Simulation summary

Within TASK, Cu on In's site near the interface of amorphous HfO2 on amorphous In2O3 (3.2 Å into the amorphous In2O3 from interface 1) (remark: one site in one model; shallow levels aren't counted; includes a wider rearrangement of the stack) is found to have a preferred charge state for a Fermi level at the valence band top of amorphous In2O3 of 3 e and a stable charge state with the Fermi level at the conduction band minimum of a-In2O3 of -1 e.